barium nickel tin germanide (BaNiSn2Ge) (space group I4mm) | r2SCAN | absorption cross section per particle volume (C_abs/V) for a small sphere immersed in water, 400 to 700 nm 15 μm²/μm³ | absorption cross section per particle volume (C_abs/V) for a small sphere immersed in water, 700 to 1350 nm 5.1 μm²/μm³
lithium tungsten fluoride (LiWF6) (space group P-1) | r2SCAN+U | heat of formation -2.92 eV per atom; vs expt.: LiWF6 (R-3): formation enthalpy = -2219 kJ/mol, or -2.875 eV/atom (single crystal)
barium lanthanum oxide (Ba3La4O9) (space group R3) | r2SCAN | ab-plane effective electron mass 0.76 m₀ | electron effective mass along the c axis 0.66 m₀
calcium cobalt rhodium nitride (Ca2CoRhN2) (space group Pmmm) | r2SCAN | Co NQCC (absolute value) 17.7 MHz | highest ν_NQR(Co) 3.78 MHz | EFG Vzz (Rh) -14.3 ×10²¹ V/m² | EFG asymmetry parameter η at the Rh site 0.09
cesium promethium neptunium sulfide (Cs3Pm3NpS8) (space group R-3m) | r2SCAN+rVV10 | number of 5p electrons per cesium atom in filled states 6.0 | band center ε_5p − E_VBM of occupied Cs states -8.26 eV | number of 5d electrons per promethium atom in filled states 1.8 | number of 6d electrons per neptunium atom in filled states 2.3 | number of 5f electrons per neptunium atom in filled states 3.9 | band center ε_5f − E_VBM of occupied Np states -0.78 eV
bismuth hafnium selenide (BiHfSe) (space group C2/m) | r2SCAN+rVV10 | heat of formation -0.83 eV per atom
actinium palladium oxide (Ac4PdO7) (space group C2/m) | r2SCAN | Pd–O nearest-neighbor distance 2.04 angstrom | Ac–O nearest-neighbor distance 2.37 angstrom
Y2Co2Te (space group P63/mmc) | r2SCAN | average interband dielectric loss factor ε″ over the 800–2500 nm band 12